Calculations on an H atom (neighbours Ga at 1.65 Å (which has 4 O), Zn at 1.75 Å (3 O); nearest O at 2.80 and 2.82 Å) at an O vacancy holding one H (charge 0; as H on metal; the missing O was bonded to 1 In, 1 Ga and 1 Zn; nearest metals Ga at 1.7 Å, Zn at 1.9 Å, Zn at 2.9 Å, In at 3.1 Å and In at 3.6 Å) in reduced-density amorphous InGaZnO4 (ρ = 5.24 g cm⁻³) with r2SCAN meta-GGA (remark: not checked against measurements; a learned potential made the glass; it may ionize in a larger cell) yield an isotropic ¹H HFCC of 9.2 MHz, a ¹H HFCC (smallest-magnitude principal component) of 8.4 MHz, a principal ¹H hyperfine coupling constant of intermediate magnitude of 8.8 MHz and a largest-magnitude principal value of the ¹H hyperfine tensor of 10.4 MHz.